First-principles data

CuIn<sub>3</sub>Ir<sub>2</sub>Mg<sub>3</sub> (P-62m)
functional: r2SCAN
formation energy: -0.25 eV per atom

InLaSe<sub>2</sub>TeZn (Pm)
functional: PBEsol
longitudinal wave velocity of the polycrystalline aggregate: 2.854 km s⁻¹
polycrystalline transverse sound velocity: 1.652 km s⁻¹
θ<sub>D</sub> from elastic constants: 175.2 K

AgAu<sub>4</sub>Ni (P4/mmm), (1 0 1) surface plane, 11.1 Å slab
functional: LDA
density of states within about 0.2 eV of the Fermi energy: 0.738 states/eV per atom

In2TeS4 (I4/m), (100) surface, 10.9 Å film
functional: WC
valence band maximum below the vacuum level: 5.88 eV

K2MnSe2 (Ibam)
functional: r2SCAN
remark: not the ground state
maximum site-projected spin moment: 4.428 μ_B

AsGa<sub>2</sub>InN<sub>2</sub> (P3m1), lead-on-indium substitution (site 2 of 2), 1 out of 8
functional: LDA
theoretical energy gap between occupied and unoccupied states: 0.000 eV

B2 ZrCo (Pm-3m), (110) surface, 11.1 Å film
functional: PBEsol
remark: not the ground state
surface energy σ: 1.68 J/m^2

L12 MnPt<sub>3</sub> (Pm-3m), aluminum-on-manganese substitution, 1 out of 8
functional: HSE06
remark: doubtful: it includes the strain energy of another functional's geometry
substitution energy E<sub>sub</sub>: -0.84 eV

anticotunnite magnesium silicide, germanium-on-silicon substitution, 1 out of 16
functional: PBEsol
substitution energy E<sub>sub</sub>: -0.38 eV

CsFe<sub>2</sub>P<sub>2</sub> (I4/mmm)
functional: TM
theoretical band gap E<sub>g</sub>: 0.00 eV

clinopyroxene MgGeO3 (C2/c), P substituting for O (site 2 of 3), 1 in 24
functional: r2SCAN
total spin moment per cell: 1 μ_B
maximum site-projected spin moment: 0.380 μ_B

BaGaHSn (P3m1)
functional: r2SCAN
cell length a: 4.557 angstrom
lattice parameter c: 5.393 angstrom